monoclinic HfO$_2$, H at an interstitial site adjacent to the O self-interstitial, net spin 1 μB at charge +2 and 0 μB at charge +1, in a metastable form at charge +1 | DD-r²SCAN (remark: the pair isn't bound at some charges; one charge is only metastable; from an extrapolated curve; such values missed their lab check) | relaxation energy (charge +2, from the geometry of charge +1) 1.44 eV